DFT results

We ran LAK on r2SCAN geometries on a Ga atom (bonded to 6 O at 1.93 to 2.16 Å) in amorphous InGaZnO4 quenched at 270 K/ps (quenched, defect-free, sample ID 1) (remark: such values missed their lab check; a learned potential made the glass) and found that its ⁷¹Ga NMR quadrupolar coupling parameter C_Q is 5.8 MHz.